Calculations on C30H30N8O6 in P-1, #2 with r2SCAN+rVV10 yield a mean atomic volume of 9.2 Å^3/atom.
With r2SCAN, we obtain for LaNiZn3 in Cmcm, #63 a mean atomic volume of 18.1 Å^3/atom.
Calculations on HfZr8 in I4/mmm with r2SCAN yield a mean atomic volume of 23.3 Å^3/atom.
Calculations on Th2C2Se in C2/c, #15 with r2SCAN yield a mean atomic volume of 20.1 Å^3/atom.